Calculated properties

FeAlGe (I4mm) was studied in DFT-r2SCAN, where its net magnetic moment equals 0.00 μB/atom.

FeO6PtSn (P42nm, tetragonal) was studied in r2SCAN+U, where its net magnetic moment equals 0.00 μB/atom.

CuF7Ru (Imma, orthorhombic) was studied in r2SCAN+U, where its net magnetic moment equals 0.00 μB/atom.

Within r2SCAN+U, KNiO9P3 (R3, rhombohedral) is found to have a net magnetic moment of 0.14 μB/atom.

NiSr2 (Pnma, orthorhombic) was studied in r2SCAN+rVV10, where its net magnetic moment equals 0.00 μB/atom.

CoPt2Zn8 (Immm, orthorhombic) was studied in DFT-r2SCAN, where its net magnetic moment equals 0.00 μB/atom.

Within DFT-r2SCAN, Y5In2Sn (I4/mcm) is found to have a net magnetic moment of 0.13 μB/atom.

Within r2SCAN+rVV10, S4Se2V2W (P3m1, trigonal) is found to have a net magnetic moment of 0.22 μB/atom.